Computed values

With optPBE-vdW, we obtain for hexagonal CuSc4C2S (space group P-6m2) a density of states within about 0.2 eV of the Fermi level of 0.491 states/eV per atom.
With HISS, we obtain for monoclinic TaTiSi4 (space group Cm) a density of states within about 0.2 eV of the Fermi level of 0.308 states/eV per atom.
Calculations on rhombohedral SnHg4Se4Te (space group R3m) with r2SCAN+rVV10 (remark: doubtful) yield a density of states within about 0.2 eV of the Fermi level of 0.238 states/eV per atom.
Calculations on NaCl-type gallium telluride with TM yield a density of states within about 0.2 eV of the Fermi level of 0.396 states/eV per atom and a mean Fermi velocity of 11.44 10⁵ m/s.
Calculations on monoclinic Sr2Ag3In (space group Cm) with r2SCAN yield a density of states within about 0.2 eV of the Fermi level of 0.572 states/eV per atom.
Calculations on IrO2 (space group P42/mnm) (+1% uniaxial strain along [110]) with mBEEF yield a density of states within about 0.2 eV of the Fermi level of 0.486 states/eV per atom, an energy relative to the unstrained cell of 1.371 meV/atom and a uniaxial stress, positive in tension of 4.462 GPa.
Calculations on cubic Na3N (sodium nitride) (space group Pm-3m) with r2SCAN yield a density of states within about 0.2 eV of the Fermi level of 0.664 states/eV per atom and a mean Fermi velocity of 1.224 10⁵ m/s.
Calculations on cubic HfNbCr4 (space group F-43m) (-1.5% equibiaxial strain in (110)) with r2SCAN yield a density of states within about 0.2 eV of the Fermi level of 0.560 states/eV per atom, an energy relative to the unstrained cell of 7.032 meV/atom and a mean in-plane stress, positive in tension of -5.379 GPa.
With HSE06, we obtain for trigonal SrLaAg2P2 (space group P-3m1) a density of states within about 0.2 eV of the Fermi level of 0.304 states/eV per atom.
Calculations on tetragonal PbGeP2 (space group I-42d) with PBEsol yield a density of states within about 0.2 eV of the Fermi level of 0.043 states/eV per atom.
With LDA, we obtain for LaPtAl4Ge2 (space group R-3m) a density of states within about 0.2 eV of the Fermi level of 0.241 states/eV per atom.
With WC, we obtain for Cu3Ge (space group Pm-3m) a density of states within about 0.2 eV of the Fermi level of 0.314 states/eV per atom and a mean Fermi velocity of 9.942 10⁵ m/s.
Calculations on tetragonal LaAs2O4I (space group P4/mmm) with HLE17 yield a density of states within about 0.2 eV of the Fermi level of 0.073 states/eV per atom.
With MVS, we obtain for trigonal Li2SnSTe2 (space group P3m1) a density of states within about 0.2 eV of the Fermi level of 0.380 states/eV per atom.
With HSEsol, we obtain for tetragonal Ti4Fe (space group I4/m) (+1.6% equibiaxial strain in (001)) a density of states within about 0.2 eV of the Fermi level of 0.824 states/eV per atom, an energy relative to the unstrained cell of 7.664 meV/atom and a mean in-plane stress, positive in tension of 5.046 GPa.
Calculations on tetragonal NiCuIn4 (space group P4/mmm) (fixed NiAuIn4 cell) with OFR2 yield a density of states within about 0.2 eV of the Fermi level of 0.384 states/eV per atom.
Calculations on tetragonal AlCu3 (space group P4/mmm) with HSE06 yield a density of states within about 0.2 eV of the Fermi level of 0.221 states/eV per atom and a mean Fermi velocity of 12.92 10⁵ m/s.
Calculations on hexagonal LaPdSi (space group P-6m2) (ε_[1-100] = +1.2%, uniaxial) with vdW-DF-cx (remark: doubtful: it relaxed to a cell whose proportions differ from the given one's by over 8%) yield a density of states within about 0.2 eV of the Fermi level of 0.713 states/eV per atom, a mean Fermi velocity of 3.729 10⁵ m/s, an energy relative to the unstrained cell of 0.435 meV/atom and a uniaxial stress, positive in tension of 0.713 GPa.
Calculations on rhombohedral Ba2Mg3Ge (space group R-3m) with HSE06 yield a density of states within about 0.2 eV of the Fermi level of 0.536 states/eV per atom.
With r2SCAN, we obtain for TiCo4Ga (space group F-43m) (remark: doubtful) a density of states within about 0.2 eV of the Fermi level of 1.169 states/eV per atom, a spin polarisation near the Fermi level of -34.00 % and a largest spin moment on one atom of 1.783 μB.
With AM05, we obtain for HfZrCoNi (space group Amm2) (-2% biaxial strain in the (001) plane) a density of states within about 0.2 eV of the Fermi level of 0.762 states/eV per atom and a mean Fermi velocity of 3.088 10⁵ m/s.
With r2SCAN+SOC, we obtain for trigonal ordered Sn0.5Ge0.5 (space group P-3m1) (at 1 gigapascals) a density of states within about 0.2 eV of the Fermi level of 0.187 states/eV per atom and a mean Fermi velocity of 4.407 10⁵ m/s.
Calculations on AuB (space group P4/nmm) with HSE06 yield a density of states within about 0.2 eV of the Fermi level of 0.260 states/eV per atom and a mean Fermi velocity of 7.548 10⁵ m/s.
With MS0, we obtain for NbTaW (space group Imma) a density of states within about 0.2 eV of the Fermi level of 0.402 states/eV per atom.